Simulation summary

Q: What does SOGGA give for the Pt$_{3}$O$_{4}$(111) surface [Pm-3n, no. 223] (film thickness 6.4 Å)?
A: The work function is 5.45 eV.

Task: estimate the HSE result for the ZnTa$_{2}$Ti$_{2}$(100) surface [Fmmm, no. 69] (film thickness 5.2 Å).
Answer: work function 3.70 eV

Task: estimate the HSE result for P on the Se site (site 4 of 4) in a sheet of Sn$_{2}$ZrS$_{2}$Se$_{4}$ (on 1 of 12 sublattice sites) (remark: doubtful: the k-mesh, or the interpolation on it, may be too coarse).
Answer: work function 6.37 eV

Q: What does vdW-DF3-opt1 give for the Ga$_{4}$Cu$_{2}$YCa(110) surface [Amm2, no. 38] (film thickness 8.9 Å)?
A: The work function is 3.49 eV.

Q: What does GGA-PBEsol give for the Ni$_{2}$ZrSc(110) surface [Fm-3m, no. 225] (film thickness 11.1 Å)?
A: The work function is 3.62 eV.

Task: estimate the GGA-PBEsol result for the YB$_{2}$C(100) surface [Pbam, no. 55] (film thickness 10.0 Å).
Answer: work function 3.09 eV

Task: estimate the r²SCAN result for a (110)-cut slab of Cr$_{3}$W (roughly 8 Å in thickness, outermost Cr sites occupied by Mo).
Answer: work function 5.02 eV

Q: What does r²SCAN give for the Sn$_{6}$Cu$_{5}$Co(11-20) surface [R-3, no. 148] (film thickness 10.6 Å)?
A: The work function is 4.47 eV.